Simulation summary

With r2SCAN+D3(BJ), we obtain for ordered Ca2SiSe3.5S0.5 (space group #6) a hole mass (harmonic mean over directions) of 0.883 m_e.
Calculations on BiLiSr (space group #194) with mTASK yield a hole mass (harmonic mean over directions) of 0.238 m_e.
With HLE16, we obtain for HgKPSr (space group #216) a hole mass (harmonic mean over directions) of 0.414 m_e.
Calculations on CaHgSe2 (space group #166) with GLLB-SC yield a hole mass (harmonic mean over directions) of 0.463 m_e.
Calculations on As3Cd3GaIn2S3 (space group #8) with r²SCAN yield a hole mass (harmonic mean over directions) of 0.130 m_e.
Calculations on BaSrCl4 (space group P4/nmm) (2 + 2 superlattice) with LDA (remark: doubtful) yield a hole mass (harmonic mean over directions) of 0.999 m_e.
Calculations on BaCu2TiTe3Se (space group P1) with r2SCAN+D3(BJ)-ATM yield a hole mass (harmonic mean over directions) of 0.423 m_e.
With GGA-PBEsol, we obtain for ordered KAl0.5Ga0.5Te2 (space group #121) a hole mass (harmonic mean over directions) of 0.564 m_e, a shear modulus (Hill average) of 13.15 GPa, a Young's modulus (Hill average) of 32.65 GPa, an elastic constant C11 of 34.28 GPa and an elastic constant C12 of 13.61 GPa.
With HLE16, we obtain for KCu3S2 (space group P-3m1) a hole mass (harmonic mean over directions) of 1.087 m_e.
Calculations on ScLiSe2 (space group R3m) with LDA+SOC yield a hole mass (harmonic mean over directions) of 0.340 m_e.
Calculations on CsTiO6Br (space group P312) with r²SCAN (remark: doubtful) yield a hole mass (harmonic mean over directions) of 3.279 m_e.
Calculations on SrCoO6I (space group P312) with r2SCAN+rVV10 (remark: doubtful) yield a hole mass (harmonic mean over directions) of 6.530 m_e.